A Zn atom (with a share of the trapped electrons; neighbours O at 2.02, 2.03 and 2.11 Å; nearest metal Zn at 2.51 Å; 1.54 Å from the defect) at an O vacancy (charge 0; the missing O was bonded to 1 Ga and 3 Zn; nearest metals Zn at 1.5 Å, Zn at 1.6 Å, Zn at 1.6 Å, Ga at 2.6 Å and Zn at 3.2 Å) in amorphous Ga-Zn mixed oxide with a molar Ga-to-Zn ratio of 1:5 was studied in DFT-r2SCAN (remark: not checked against measurements; a learned potential made the glass; with the core hole its sign may differ), where its Zn 1s binding energy shift without final-state effects, relative to the Zn average in the defect-free film equals 0.78 eV and its initial-state chemical shift of the Zn 1s XPS binding energy from the same atom's defect-free value equals 0.76 eV. A Zn atom (bonded to 4 O; 3.55 Å from the defect) at an O vacancy holding one H (charge +1; as H on metal; the missing O was bonded to 2 In and 2 Zn; nearest metals Zn at 1.9 Å, Zn at 2.2 Å, In at 2.4 Å, In at 2.4 Å and Zn at 3.1 Å) in amorphous In-Zn oxide (In:Zn = 1:3) was studied in DFT-r2SCAN (remark: not checked against measurements; a learned potential made the glass; without the cell's charged background, about 0.2 eV higher per unit of positive charge; with the core hole its sign may differ), where its Zn 1s binding energy shift without final-state effects, relative to the Zn average in the defect-free film equals -0.16 eV and its initial-state chemical shift of the Zn 1s XPS binding energy from the same atom's defect-free value equals 0.02 eV. A Zn atom (bonded to 4 O; 3.95 Å from the defect) at interstitial H (charge -1; as H on metal; nearest metals Zn at 1.6 Å, In at 1.9 Å, Zn at 2.2 Å, Zn at 3.1 Å and In at 3.2 Å) in amorphous In-Zn mixed oxide with a molar In-to-Zn ratio of 1:5 was studied in DFT-r2SCAN (remark: not checked against measurements; a learned potential made the glass; usually not the lowest form at this charge; includes a lasting rearrangement of the glass; without the cell's charged background, about 0.2 eV higher per unit of positive charge; with the core hole its sign may differ), where its Zn 1s binding energy shift without final-state effects, relative to the Zn average in the defect-free film equals 0.21 eV and its initial-state chemical shift of the Zn 1s XPS binding energy from the same atom's defect-free value equals 0.12 eV. Within DFT-r2SCAN, a Zn atom (bonded to 4 O; 2.62 Å from the defect) at interstitial H (charge -1; as a hydroxyl; nearest metals Zn at 2.5 Å, Zn at 2.6 Å, In at 2.7 Å, In at 2.8 Å and In at 3.1 Å) in a-InGaZnO (In:Ga:Zn = 1:3:6) (remark: not checked against measurements; a learned potential made the glass; metals trap two of the electrons, and in HSE06 such forms are almost never as stable as charge +1; without the cell's charged background, about 0.2 eV higher per unit of positive charge; with the core hole its sign may differ) is found to have a Zn 1s binding energy shift without final-state effects, relative to the Zn average in the defect-free film of -0.16 eV and an initial-state chemical shift of the Zn 1s XPS binding energy from the same atom's defect-free value of 0.16 eV. Within DFT-r2SCAN, a Zn atom (neighbours O at 1.97, 2.10, 2.12 and 2.14 Å; H at 1.65 Å; nearest metal Zn at 2.67 Å; 1.65 Å from the defect) at an O vacancy holding one H (charge -1; as H on metal; the missing O was bonded to 1 In and 3 Zn; nearest metals In at 1.6 Å, Zn at 2.0 Å, Zn at 2.0 Å, Zn at 2.2 Å and Zn at 3.1 Å) in a-InGaZnO (In:Ga:Zn = 2:1:3) (remark: not checked against measurements; a learned potential made the glass; it may ionize in a larger cell; metals trap two of the electrons, and in HSE06 such forms are almost never as stable as charge +1; without the cell's charged background, about 0.2 eV higher per unit of positive charge; with the core hole its sign may differ) is found to have a Zn 1s binding energy shift without final-state effects, relative to the Zn average in the defect-free film of 0.24 eV and an initial-state chemical shift of the Zn 1s XPS binding energy from the same atom's defect-free value of 0.46 eV. Within DFT-r2SCAN, a Zn atom (bonded to 4 O; 3.99 Å from the defect) at an O vacancy holding one H (charge -1; as H on metal; the missing O was bonded to 1 In, 1 Ga and 1 Zn; nearest metals Ga at 1.6 Å, Zn at 1.7 Å, In at 2.5 Å, Zn at 3.2 Å and Ga at 3.2 Å) in a-InGaZnO (In:Ga:Zn = 1:2:1) (remark: not checked against measurements; a learned potential made the glass; metals trap two of the electrons, and in HSE06 such forms are almost never as stable as charge +1; without the cell's charged background, about 0.2 eV higher per unit of positive charge; with the core hole its sign may differ) is found to have a Zn 1s binding energy shift without final-state effects, relative to the Zn average in the defect-free film of -0.24 eV and an initial-state chemical shift of the Zn 1s XPS binding energy from the same atom's defect-free value of -0.08 eV. Within DFT-r2SCAN, a Zn atom (bonded to 4 O; 4.00 Å from the defect) at an O vacancy holding one H (charge +1; as H on metal; the missing O was bonded to 2 Ga and 2 Zn; nearest metals Ga at 1.8 Å, Ga at 2.1 Å, Zn at 2.4 Å, Zn at 2.4 Å and Zn at 3.5 Å) in amorphous Ga-Zn oxide (Ga:Zn = 1:1) (remark: not checked against measurements; a learned potential made the glass; without the cell's charged background, about 0.2 eV higher per unit of positive charge; with the core hole its sign may differ) is found to have a Zn 1s binding energy shift without final-state effects, relative to the Zn average in the defect-free film of 0.37 eV and an initial-state chemical shift of the Zn 1s XPS binding energy from the same atom's defect-free value of -0.04 eV. Within DFT-r2SCAN, a Zn atom (bonded to 4 O; 3.61 Å from the defect) at an O vacancy with one H 3.7 Å away (charge -1; as H on metal; the missing O was bonded to 1 In and 2 Zn; the metals nearest to the vacant site are Zn at 1.7 Å, In at 1.8 Å, Zn at 1.8 Å, Zn at 3.0 Å and In at 3.4 Å) in amorphous In-Zn mixed oxide with a molar In-to-Zn ratio of 2:1 (remark: not checked against measurements; a learned potential made the glass; it may ionize in a larger cell; metals trap two of the electrons, and in HSE06 such forms are almost never as stable as charge +1; without the cell's charged background, about 0.2 eV higher per unit of positive charge; with the core hole its sign may differ) is found to have a Zn 1s binding energy shift without final-state effects, relative to the Zn average in the defect-free film of -0.13 eV and an initial-state chemical shift of the Zn 1s XPS binding energy from the same atom's defect-free value of 0.07 eV.